{"formula": "Ni2Co3S8", "sg": "P63mc", "xc": "DFT-r2SCAN", "enthalpy of formation [eV atom⁻¹]": -0.40}
{"formula": "CsNiHfS3", "sg": "#63", "xc": "DFT-r2SCAN", "enthalpy of formation [eV atom⁻¹]": -1.44}
{"formula": "Ca2Zn15Al2", "sg": "#166", "xc": "DFT-r2SCAN", "enthalpy of formation [eV atom⁻¹]": -0.21}
{"formula": "LiAgSn2S4", "sg": "#42", "xc": "DFT-r2SCAN", "enthalpy of formation [eV atom⁻¹]": -0.57}
{"formula": "C14H13IN2O3", "sg": "#2", "xc": "r2SCAN+rVV10", "enthalpy of formation [eV atom⁻¹]": -0.07}
{"formula": "Nb3CrB7", "sg": "#63", "xc": "DFT-r2SCAN", "enthalpy of formation [eV atom⁻¹]": -0.69}
{"formula": "KLiSiAs2", "sg": "#12", "xc": "DFT-r2SCAN", "enthalpy of formation [eV atom⁻¹]": -0.54}
{"formula": "Cs6PtSb2", "sg": "#166", "xc": "r2SCAN+rVV10", "enthalpy of formation [eV atom⁻¹]": -0.46}
{"formula": "MgRh2Sn", "sg": "#123", "xc": "DFT-r2SCAN", "enthalpy of formation [eV atom⁻¹]": -0.64}
{"formula": "Ir5Pt", "sg": "#123", "xc": "DFT-r2SCAN", "enthalpy of formation [eV atom⁻¹]": 0.03}
{"formula": "LaAcNb2O8", "sg": "I-4", "xc": "DFT-r2SCAN", "enthalpy of formation [eV atom⁻¹]": -3.42}
{"formula": "CaPd3Cu8", "sg": "#156", "xc": "DFT-r2SCAN", "enthalpy of formation [eV atom⁻¹]": -0.12}